Computed values

Hg(NO₃)(OH) (P2₁/c, monoclinic) | r2SCAN+rVV10 with HSE06 band edges (remark: only lower bounds) | n type limit below conduction band 0.87 eV
SrSiN2 (P21/c), interstitial Si | DD-RSH-CAM (remark: further charges may be stable) | transition level above valence band (+4/+2) 1.13 eV | transition level below conduction band (+4/+2) 3.71 eV | transition level above valence band (+2/+1) 2.63 eV | transition level below conduction band (+2/+1) 2.21 eV | transition level above valence band (+1/0) 3.06 eV | transition level below conduction band (+1/0) 1.78 eV
(021) Y₂PtS surface (Cmcm, orthorhombic), YS termination above Pt | r2SCAN | tensile surface stress averaged over directions 0.7 N/m
Mg₃TeO₆ (R3̄, rhombohedral), Va_Mg×, in the magnesium-rich limit | r2SCAN | formation energy 9.93 eV
post-perovskite MgGeO₃, Sb_Ge, in the growth limit that most favours this defect | r2SCAN with HSE06 band edges (remark: further charges may be stable) | formation energy with Fermi level at valence band top (charge +1) -2.37 eV | formation energy with Fermi level at valence band top (charge -1) 6.54 eV
(101̄) Ca₃WO₆ surface (P2₁/c, monoclinic), O termination above O, O and Ca, from the bulk band edges | r2SCAN | electron affinity 2.88 eV
Mg2Si2As3P (C2), Al on Si's site | r2SCAN with HSE06 band edges | transition level above valence band (0/-1) 0.04 eV | transition level below conduction band (0/-1) 1.79 eV
Ca₃In₂As₄ (Pnnm, orthorhombic), Sn_In, in the growth limit that most favours this defect | r2SCAN+rVV10 with HSE06 band edges | formation energy with Fermi level at valence band top (charge +1) -0.06 eV | formation energy with Fermi level at valence band top (charge 0) 0.80 eV | formation energy with Fermi level at valence band top (charge -1) 1.74 eV
Te₂O₅ (P2₁, monoclinic), C_O, lattice site 2a (0.03 0.65 0.1), host decomposition products as atomic reservoirs | r2SCAN with HSE06 band edges (remark: further charges may be stable) | formation energy with Fermi level in mid gap 5.97 eV
(010) Cu₂FeSiS₄ surface (Pmn2₁, orthorhombic), Cu₂S₂ termination above SiS | r2SCAN | outer atoms move out from slab middle (Cu) -0.56 Å | outer atoms move out from slab middle (S) 0.10 Å
(010) GdNiAl₂ surface (Cmcm, orthorhombic), Gd termination above 2 Al | r2SCAN | outer atoms move out from slab middle (Gd) -0.18 Å
K₂ThSeS₂ (C2/m, monoclinic), Va_Se, in the growth limit that most favours this defect | r2SCAN+rVV10 with HSE06 band edges (remark: further charges may be stable) | formation energy with Fermi level in mid gap 0.37 eV